Computed values

We ran r²SCAN+rVV10 on a Ru atom (bonded to 4 O) of intact adsorbed RuO4 on chlorine-passivated Si(100)-2×1 surface with a single Cl on every dimer atom (adsorbed at an areal density of 0.85/nm²) (remark: at best metastable, as a reacted form is lower; a bond of the surface opens) and found that its minimum Ru–O bond length is 1.67 Å, its maximum bond distance r_max(Ru–O) is 1.91 Å and its vertical offset Δz from the highest non-H atom of the pre-adsorption surface is 1.5 Å. When a Ga atom (neighbours O at 1.83, 1.86 and 1.89 Å; H at 1.61 Å; nearest metal In at 3.02 Å; 1.61 Å from the defect) at an O vacancy holding two H (charge 0; as two H on metals; the missing O was bonded to 1 In, 1 Ga and 1 Zn; nearest metals Zn at 1.9 Å, Ga at 1.9 Å, In at 2.3 Å, Zn at 3.4 Å and Zn at 3.5 Å) in amorphous 5:1:6 indium-gallium-zinc oxide is calculated with HSE06 on r²SCAN geometries (remark: such values missed their lab check; a learned potential made the glass), the ⁷¹Ga quadrupole coupling C_Q (eQV_zz/h) is -15.4 MHz and the asymmetry parameter η of the electric field gradient tensor is 0.60.